Simulation summary

BEEF-vdW on rev-vdW-DF2 geometries gives an ordered monolayer of the phosphonic acid C11H25O3P (R-PO(OH)2 → RPO3H* + ½ H2, R = undecyl) on clean Ir(111) single-crystal surface (coverage 4.49 molecules nm⁻², 2 per surface cell) (remark: not checked against measurements) a Φ_bare of 5.72 eV.
rev-vdW-DF2 gives an ordered monolayer of the thiol C11H22S (R-SH → RS* + ½ H2, R = undec-10-enyl) on clean Cu(100) single-crystal surface (coverage 4.51 molecules nm⁻², 2 per surface cell) (remark: not checked against measurements) a Φ_bare of 4.81 eV.
optB88-vdW on rev-vdW-DF2 geometries gives an ordered monolayer of the phosphonic acid C12H11O3P (R-PO(OH)2 → RPO3H* + ½ H2, R = biphenyl-4-yl) on clean Ag(111) single-crystal surface (coverage 3.47 molecules nm⁻², 1 per surface cell) (remark: not checked against measurements; noisy by about 0.05 eV) a Φ_bare of 4.82 eV.
rev-vdW-DF2 gives an ordered monolayer of the carboxylic acid C5H10O2 (R-COOH → RCOO* + ½ H2, R = butyl) on clean Al(111) single-crystal surface (coverage 4.84 molecules nm⁻², 1 per surface cell) (remark: not checked against measurements) a Φ_bare of 4.30 eV.